First-principles data

PrNiSi2 (#63) / DFT-r2SCAN / density 6.08 g/cm³ / energy above competing phases -33 meV/atom / states at Fermi level 0.41 per eV per atom
Sc3SiTe2 (#139) / DFT-r2SCAN / density 4.80 g/cm³ / energy above competing phases 60 meV/atom / cohesive energy 4.69 eV/atom / states at Fermi level 0.40 per eV per atom
Mn2Si (#139) / DFT-r2SCAN / density 6.38 g/cm³ / energy above competing phases 141 meV/atom / cohesive energy 3.91 eV/atom / states at Fermi level 0.30 per eV per atom; vs measured: Mn2Si (phase not stated): density = 6.2 g/cm³ (288 K)
B6P (R-3m) / r2SCAN+rVV10 / density 2.61 g/cm³ / energy above competing phases -184 meV/atom / cohesive energy 6.23 eV/atom; vs measured: density = 2.6 g/cm³ (rhombohedral)
WMoSi4 (P4/mmm) / DFT-r2SCAN / density 8.11 g/cm³ / energy above competing phases 0 meV/atom / cohesive energy 5.76 eV/atom / states at Fermi level 0.07 per eV per atom
Nb2Ni5Te6 (#2) / r2SCAN+rVV10 / density 7.81 g/cm³ / energy above competing phases 22 meV/atom / cohesive energy 4.45 eV/atom / states at Fermi level 0.47 per eV per atom
TiRuGa (#107), no spin / DFT-r2SCAN / density 8.33 g/cm³ / cohesive energy 5.17 eV/atom / states at Fermi level 1.621 per eV per atom
Ta3C (#65) / DFT-r2SCAN / density 15.19 g/cm³ / energy above competing phases 157 meV/atom / cohesive energy 8.24 eV/atom / states at Fermi level 0.44 per eV per atom